DFT results

| compound | space group | method | remark | result |
|---|---|---|---|---|
| CoNb7 | Pm-3 | HSE06 | - | calculated band gap E_g 0.00 eV |
| C6H4F4Br2Bi2 | P-1 | r2SCAN+D3(BJ)-ATM | without LO-TO splitting | highest phonon wavenumber at q = 0 (without LO–TO splitting) 3087 cm⁻¹ |